Relaxed structures from a DFT study of the step O-H* + SiMe3(NMe2) → O-SiMe3* + HNMe2 on hydroxylated α-Al2O3(1-102), with 4.1 terminal OH and 4.1 bridging OH per nm²

They can include metastable forms, forms that only their symmetry keeps from distorting, and reference structures, such as a clean host or a free molecule. Many lattices were held, and may come from another functional. Learned potentials proposed many of the starting structures, and made any amorphous part.

A slab (60 Al, 3 C, 28 H, 100 O and 1 Si atoms), relaxed in r2SCAN+rVV10 with the first 65 atoms held:
192
Lattice="10.7983 0 0 0.6738 11.2722 0 0 0 26" pbc="T T F"
H 9.309 0.597 4.75
H 5.128 2.852 4.752
H 0.938 5.106 4.75
H 7.551 7.364 4.751
H 3.372 9.616 4.752
O 9.184 0.006 5.493
O 5 2.26 5.494
O 0.815 4.515 5.493
O 7.428 6.771 5.494
O 3.245 9.024 5.494
H 6.199 1.309 6.113
H 2.016 3.564 6.112
H 8.631 5.818 6.113
H 4.444 8.073 6.112
H 11.059 10.328 6.113
O 6.59 0.655 6.777
O 2.406 2.909 6.776
O 9.019 5.164 6.777
O 4.834 7.418 6.777
O 0.65 9.673 6.776
O 1.938 0.255 6.866
O 8.552 2.51 6.866
O 4.368 4.764 6.866
O 10.981 7.018 6.866
O 6.796 9.273 6.866
Al 8.48 0.653 7.004
Al 4.296 2.907 7.005
Al 10.91 5.162 7.005
Al 6.725 7.416 7.005
Al 2.541 9.671 7.004
Al 1.013 1.689 7.325
Al 7.627 3.944 7.325
Al 3.443 6.198 7.325
Al 10.056 8.452 7.325
Al 5.872 10.707 7.326
O 4.387 1.123 7.817
O 0.202 3.378 7.817
O 6.816 5.632 7.817
O 2.631 7.887 7.817
O 9.245 10.141 7.817
O 10.252 0.896 7.863
O 6.068 3.15 7.864
O 1.883 5.405 7.864
O 8.497 7.659 7.864
O 4.312 9.914 7.864
Al 2.867 0.288 8.557
Al 6.195 1.466 8.627
Al 9.481 2.543 8.557
Al 2.01 3.721 8.627
Al 5.297 4.797 8.557
Al 8.624 5.976 8.628
Al 1.112 7.052 8.557
Al 4.439 8.23 8.627
Al 7.726 9.306 8.557
Al 11.053 10.484 8.627
O 7.992 1.322 8.97
O 1.82 1.793 8.985
O 3.807 3.576 8.97
O 8.433 4.047 8.985
O 10.421 5.831 8.97
O 4.249 6.301 8.985
O 6.236 8.085 8.97
O 10.862 8.556 8.985
O 2.051 10.34 8.97
O 6.678 10.811 8.986
O 5.493 1.721 10.307
O 10.096 2.153 10.285
O 1.308 3.977 10.306
O 5.91 4.408 10.285
O 7.921 6.231 10.307
O 1.726 6.664 10.286
O 3.737 8.485 10.307
O 8.339 8.917 10.288
O 10.35 10.737 10.307
O 4.156 11.171 10.286
Al 8.587 0.923 10.651
Al 1.108 2.06 10.679
Al 4.404 3.179 10.65
Al 7.72 4.315 10.679
Al 11.017 5.435 10.651
Al 3.536 6.57 10.679
Al 6.833 7.691 10.652
Al 10.148 8.824 10.68
Al 2.648 9.943 10.651
Al 5.966 11.077 10.68
O 7.097 0.092 11.38
O 1.232 0.346 11.358
O 2.913 2.348 11.377
O 7.846 2.6 11.355
O 9.526 4.604 11.376
O 3.661 4.856 11.357
O 5.341 6.858 11.378
O 10.274 7.111 11.358
O 1.156 9.112 11.379
O 6.091 9.365 11.362
Al 3.04 0.634 12.055
Al 6.354 1.77 12.085
Al 9.653 2.889 12.051
Al 2.17 4.026 12.083
Al 5.467 5.144 12.054
Al 8.783 6.28 12.085
Al 1.282 7.399 12.056
Al 4.599 8.533 12.087
Al 7.897 9.652 12.064
Al 11.213 10.786 12.087
O 9.449 0.972 12.426
O 0.664 2.797 12.446
O 5.265 3.229 12.428
O 7.276 5.05 12.447
O 1.081 5.484 12.428
O 3.092 7.306 12.45
O 7.696 7.739 12.433
O 3.509 9.992 12.429
O 4.849 0.54 12.451
O 9.706 9.56 12.456
O 2.325 0.903 13.746
O 8.936 3.157 13.739
O 4.751 5.412 13.747
O 0.566 7.667 13.748
O 6.951 1.377 13.767
O 2.766 3.632 13.766
O 9.38 5.886 13.768
O 5.195 8.141 13.77
O 7.19 9.918 13.762
O 1.009 10.397 13.771
Al 8.748 1.228 14.105
Al 4.562 3.486 14.108
Al 0.379 5.742 14.108
Al 6.993 7.998 14.115
Al 2.808 10.249 14.11
Al 5.466 0.149 14.182
Al 1.281 2.408 14.175
Al 7.889 4.657 14.175
Al 3.707 6.917 14.18
Al 10.316 9.171 14.189
O 10.558 1.577 14.901
O 4.69 1.802 14.87
O 6.37 3.826 14.916
O 0.51 4.056 14.867
O 2.186 6.083 14.917
O 7.119 6.305 14.861
O 8.8 8.334 14.936
O 2.935 8.563 14.872
O 4.616 10.59 14.918
O 9.55 10.821 14.89
Al 3.132 1.006 15.403
Al 9.751 3.259 15.39
Al 5.561 5.516 15.403
Al 1.375 7.769 15.404
Al 7.99 10.022 15.442
Al 6.459 2.045 15.72
Al 2.277 4.298 15.725
Al 8.889 6.538 15.719
Al 4.702 8.806 15.729
Al 11.327 11.068 15.722
O 6.381 0.192 15.865
O 8.356 2.043 15.943
O 2.206 2.441 15.866
O 8.82 4.684 15.858
O 4.634 6.949 15.868
O 11.251 9.204 15.867
O 4.169 4.296 15.953
O 10.781 6.548 15.955
O 6.592 8.798 15.964
O 2.416 11.06 15.954
H 8.762 1.393 16.593
H 4.56 3.642 16.618
H 0.375 5.893 16.62
H 6.965 8.136 16.628
H 2.81 10.403 16.621
O 9.987 0.427 17.246
O 5.77 2.691 17.24
O 1.574 4.948 17.236
O 8.16 7.126 17.237
O 3.996 9.464 17.237
H 8.89 9.235 17.824
H 5.626 2.09 17.973
H 1.452 4.362 17.984
H 8.04 6.507 17.958
H 3.842 8.881 17.982
H 7.904 10.709 18.132
C 8.719 10.079 18.51
H 0.99 9.104 18.626
Si 10.295 11.062 18.708
C 0.881 9.959 19.301
H 1.834 10.499 19.322
H 8.361 9.619 19.437
H 8.577 1.884 19.523
C 9.352 1.204 19.897
H 10.269 1.787 20.025
H 0.693 9.572 20.307
H 9.038 0.856 20.885

A slab (60 Al, 3 C, 28 H, 100 O and 1 Si atoms), relaxed in rev-vdW-DF2 with the first 65 atoms held:
192
Lattice="10.7983 0 0 0.6738 11.2722 0 0 0 26" pbc="T T F"
H 9.309 0.597 4.75
H 5.128 2.852 4.752
H 0.938 5.106 4.75
H 7.551 7.364 4.751
H 3.372 9.616 4.752
O 9.184 0.006 5.493
O 5 2.26 5.494
O 0.815 4.515 5.493
O 7.428 6.771 5.494
O 3.245 9.024 5.494
H 6.199 1.309 6.113
H 2.016 3.564 6.112
H 8.631 5.818 6.113
H 4.444 8.073 6.112
H 11.059 10.328 6.113
O 6.59 0.655 6.777
O 2.406 2.909 6.776
O 9.019 5.164 6.777
O 4.834 7.418 6.777
O 0.65 9.673 6.776
O 1.938 0.255 6.866
O 8.552 2.51 6.866
O 4.368 4.764 6.866
O 10.981 7.018 6.866
O 6.796 9.273 6.866
Al 8.48 0.653 7.004
Al 4.296 2.907 7.005
Al 10.91 5.162 7.005
Al 6.725 7.416 7.005
Al 2.541 9.671 7.004
Al 1.013 1.689 7.325
Al 7.627 3.944 7.325
Al 3.443 6.198 7.325
Al 10.056 8.452 7.325
Al 5.872 10.707 7.326
O 4.387 1.123 7.817
O 0.202 3.378 7.817
O 6.816 5.632 7.817
O 2.631 7.887 7.817
O 9.245 10.141 7.817
O 10.252 0.896 7.863
O 6.068 3.15 7.864
O 1.883 5.405 7.864
O 8.497 7.659 7.864
O 4.312 9.914 7.864
Al 2.867 0.288 8.557
Al 6.195 1.466 8.627
Al 9.481 2.543 8.557
Al 2.01 3.721 8.627
Al 5.297 4.797 8.557
Al 8.624 5.976 8.628
Al 1.112 7.052 8.557
Al 4.439 8.23 8.627
Al 7.726 9.306 8.557
Al 11.053 10.484 8.627
O 7.992 1.322 8.97
O 1.82 1.793 8.985
O 3.807 3.576 8.97
O 8.433 4.047 8.985
O 10.421 5.831 8.97
O 4.249 6.301 8.985
O 6.236 8.085 8.97
O 10.862 8.556 8.985
O 2.051 10.34 8.97
O 6.678 10.811 8.986
O 5.491 1.715 10.328
O 10.092 2.149 10.306
O 1.307 3.971 10.327
O 5.906 4.404 10.307
O 7.92 6.225 10.328
O 1.722 6.659 10.307
O 3.736 8.479 10.327
O 8.335 8.913 10.308
O 10.349 10.733 10.327
O 4.151 11.167 10.307
Al 8.586 0.922 10.668
Al 1.105 2.057 10.697
Al 4.402 3.177 10.668
Al 7.718 4.311 10.697
Al 11.016 5.432 10.668
Al 3.534 6.566 10.697
Al 6.831 7.687 10.669
Al 10.147 8.82 10.697
Al 2.646 9.941 10.668
Al 5.963 11.074 10.698
O 7.094 0.089 11.413
O 1.23 0.344 11.395
O 2.911 2.344 11.412
O 7.844 2.598 11.394
O 9.524 4.6 11.411
O 3.659 4.853 11.395
O 5.339 6.854 11.413
O 10.273 7.108 11.395
O 1.154 9.108 11.412
O 6.089 9.362 11.397
Al 3.035 0.632 12.114
Al 6.354 1.765 12.14
Al 9.649 2.887 12.11
Al 2.17 4.02 12.14
Al 5.463 5.142 12.113
Al 8.783 6.275 12.141
Al 1.279 7.396 12.113
Al 4.598 8.529 12.142
Al 7.893 9.65 12.117
Al 11.213 10.782 12.14
O 4.846 0.539 12.505
O 9.448 0.971 12.479
O 0.662 2.795 12.502
O 5.264 3.227 12.482
O 7.275 5.049 12.503
O 1.08 5.481 12.481
O 3.09 7.304 12.505
O 7.694 7.736 12.484
O 9.703 9.558 12.507
O 3.508 9.99 12.483
O 2.32 0.895 13.826
O 6.946 1.364 13.835
O 8.933 3.151 13.819
O 2.762 3.617 13.835
O 4.748 5.404 13.825
O 9.375 5.874 13.836
O 0.564 7.658 13.824
O 5.19 8.127 13.836
O 7.181 9.912 13.831
O 1.005 10.381 13.834
Al 8.745 1.22 14.174
Al 1.274 2.404 14.248
Al 4.559 3.475 14.177
Al 7.885 4.657 14.248
Al 0.376 5.731 14.176
Al 6.988 7.986 14.18
Al 2.802 10.239 14.178
Al 5.457 0.149 14.253
Al 3.702 6.915 14.251
Al 10.315 9.169 14.254
O 10.552 1.562 14.998
O 4.684 1.795 14.963
O 6.365 3.814 15.008
O 0.504 4.051 14.959
O 2.182 6.069 15.008
O 7.114 6.302 14.957
O 8.795 8.324 15.017
O 2.93 8.558 14.964
O 4.608 10.578 15.01
O 9.545 10.815 14.971
Al 3.12 0.999 15.512
Al 9.739 3.254 15.501
Al 5.551 5.509 15.511
Al 1.366 7.762 15.51
Al 7.981 10.017 15.525
Al 6.453 2.044 15.844
Al 2.27 4.298 15.848
Al 8.884 6.546 15.842
Al 4.697 8.807 15.852
Al 11.309 11.063 15.853
O 6.373 0.188 15.973
O 2.191 2.44 15.975
O 8.806 4.689 15.968
O 4.622 6.949 15.974
O 11.236 9.202 15.971
O 8.348 2.041 16.06
O 4.162 4.293 16.071
O 10.775 6.547 16.07
O 6.589 8.799 16.074
O 2.402 11.059 16.076
H 8.765 1.371 16.715
H 4.565 3.627 16.743
H 0.379 5.881 16.744
H 6.982 8.128 16.745
H 2.811 10.389 16.746
O 9.91 0.412 17.37
O 5.744 2.702 17.37
O 1.548 4.958 17.365
O 8.15 7.171 17.365
O 3.976 9.475 17.366
H 5.586 2.096 18.109
H 1.409 4.366 18.119
H 8.003 6.552 18.096
H 3.811 8.887 18.118
H 8.767 9.261 18.383
H 7.862 10.805 18.524
H 0.964 9.148 18.83
C 8.689 10.208 18.95
Si 10.31 11.155 18.914
H 1.89 10.562 19.415
C 0.918 10.043 19.474
H 8.715 2.083 19.636
C 9.511 1.411 20.002
H 10.457 1.977 19.997
H 8.397 9.933 19.979
H 0.776 9.707 20.515
H 9.276 1.155 21.049

A slab (60 Al, 3 C, 28 H, 100 O and 1 Si atoms), relaxed in PBEsol with the first 65 atoms held:
192
Lattice="10.7983 0 0 0.6738 11.2722 0 0 0 26" pbc="T T F"
H 9.309 0.597 4.75
H 5.128 2.852 4.752
H 0.938 5.106 4.75
H 7.551 7.364 4.751
H 3.372 9.616 4.752
O 9.184 0.006 5.493
O 5 2.26 5.494
O 0.815 4.515 5.493
O 7.428 6.771 5.494
O 3.245 9.024 5.494
H 6.199 1.309 6.113
H 2.016 3.564 6.112
H 8.631 5.818 6.113
H 4.444 8.073 6.112
H 11.059 10.328 6.113
O 6.59 0.655 6.777
O 2.406 2.909 6.776
O 9.019 5.164 6.777
O 4.834 7.418 6.777
O 0.65 9.673 6.776
O 1.938 0.255 6.866
O 8.552 2.51 6.866
O 4.368 4.764 6.866
O 10.981 7.018 6.866
O 6.796 9.273 6.866
Al 8.48 0.653 7.004
Al 4.296 2.907 7.005
Al 10.91 5.162 7.005
Al 6.725 7.416 7.005
Al 2.541 9.671 7.004
Al 1.013 1.689 7.325
Al 7.627 3.944 7.325
Al 3.443 6.198 7.325
Al 10.056 8.452 7.325
Al 5.872 10.707 7.326
O 4.387 1.123 7.817
O 0.202 3.378 7.817
O 6.816 5.632 7.817
O 2.631 7.887 7.817
O 9.245 10.141 7.817
O 10.252 0.896 7.863
O 6.068 3.15 7.864
O 1.883 5.405 7.864
O 8.497 7.659 7.864
O 4.312 9.914 7.864
Al 2.867 0.288 8.557
Al 6.195 1.466 8.627
Al 9.481 2.543 8.557
Al 2.01 3.721 8.627
Al 5.297 4.797 8.557
Al 8.624 5.976 8.628
Al 1.112 7.052 8.557
Al 4.439 8.23 8.627
Al 7.726 9.306 8.557
Al 11.053 10.484 8.627
O 7.992 1.322 8.97
O 1.82 1.793 8.985
O 3.807 3.576 8.97
O 8.433 4.047 8.985
O 10.421 5.831 8.97
O 4.249 6.301 8.985
O 6.236 8.085 8.97
O 10.862 8.556 8.985
O 2.051 10.34 8.97
O 6.678 10.811 8.986
O 5.492 1.716 10.32
O 10.091 2.151 10.299
O 1.307 3.971 10.319
O 5.906 4.406 10.299
O 7.92 6.227 10.32
O 1.722 6.66 10.299
O 3.736 8.481 10.32
O 8.335 8.915 10.3
O 10.349 10.734 10.32
O 4.151 11.168 10.299
Al 8.585 0.922 10.662
Al 1.105 2.057 10.69
Al 4.402 3.177 10.662
Al 7.718 4.313 10.69
Al 11.015 5.433 10.662
Al 3.534 6.568 10.69
Al 6.831 7.689 10.663
Al 10.146 8.822 10.69
Al 2.646 9.941 10.662
Al 5.964 11.076 10.691
O 7.094 0.092 11.402
O 1.231 0.343 11.379
O 2.91 2.346 11.399
O 7.844 2.598 11.378
O 9.523 4.602 11.398
O 3.66 4.853 11.379
O 5.338 6.856 11.399
O 10.273 7.108 11.379
O 1.153 9.11 11.399
O 6.09 9.362 11.383
Al 3.036 0.631 12.088
Al 6.353 1.766 12.118
Al 9.649 2.886 12.084
Al 2.168 4.021 12.116
Al 5.464 5.141 12.086
Al 8.781 6.276 12.117
Al 1.279 7.396 12.087
Al 4.597 8.53 12.118
Al 7.893 9.65 12.094
Al 11.211 10.783 12.117
O 4.848 0.538 12.48
O 9.446 0.971 12.457
O 0.663 2.794 12.476
O 5.262 3.227 12.458
O 7.277 5.048 12.476
O 1.077 5.482 12.457
O 3.092 7.303 12.478
O 7.692 7.737 12.462
O 9.705 9.558 12.483
O 3.505 9.99 12.459
O 2.318 0.897 13.787
O 6.946 1.372 13.815
O 8.932 3.151 13.783
O 2.759 3.626 13.812
O 4.747 5.406 13.787
O 9.374 5.881 13.813
O 0.562 7.66 13.788
O 5.189 8.136 13.814
O 7.185 9.914 13.802
O 1.001 10.389 13.813
Al 5.457 0.144 14.222
Al 8.749 1.218 14.15
Al 1.271 2.402 14.217
Al 4.56 3.477 14.151
Al 7.883 4.656 14.216
Al 0.378 5.732 14.151
Al 3.701 6.912 14.219
Al 6.993 7.989 14.157
Al 10.313 9.17 14.226
Al 2.801 10.241 14.154
O 4.683 1.791 14.918
O 0.503 4.045 14.916
O 7.113 6.297 14.913
O 2.929 8.553 14.919
O 9.545 10.811 14.939
O 10.553 1.563 14.957
O 6.368 3.816 14.96
O 2.185 6.07 14.961
O 8.799 8.325 14.977
O 4.611 10.579 14.964
Al 9.738 3.254 15.449
Al 3.118 0.998 15.459
Al 5.549 5.509 15.458
Al 1.364 7.76 15.457
Al 7.98 10.015 15.492
Al 6.467 2.039 15.766
Al 2.289 4.291 15.773
Al 8.903 6.538 15.769
Al 4.711 8.8 15.776
Al 11.328 11.057 15.794
O 6.369 0.188 15.931
O 2.192 2.437 15.931
O 8.807 4.685 15.924
O 4.621 6.946 15.93
O 11.239 9.198 15.93
O 8.36 2.031 16.014
O 4.177 4.281 16.019
O 10.79 6.533 16.019
O 6.599 8.785 16.028
O 2.418 11.047 16.023
H 8.811 1.352 16.659
H 4.627 3.595 16.68
H 0.443 5.846 16.681
H 7.031 8.092 16.684
H 2.875 10.356 16.684
O 9.92 0.432 17.304
O 5.733 2.722 17.277
O 1.543 4.977 17.274
O 8.142 7.18 17.278
O 3.964 9.492 17.275
H 5.519 2.109 17.996
H 1.344 4.373 18.005
H 7.946 6.552 17.988
H 3.743 8.898 18.008
H 8.802 9.194 18.121
H 7.86 10.734 18.234
H 0.96 9.147 18.7
C 8.662 10.13 18.702
Si 10.257 11.103 18.808
C 0.856 10.002 19.391
H 1.814 10.549 19.419
H 8.579 1.97 19.6
H 8.289 9.816 19.693
C 9.367 1.288 19.966
H 10.301 1.868 20.055
H 0.66 9.603 20.401
H 9.079 0.958 20.98
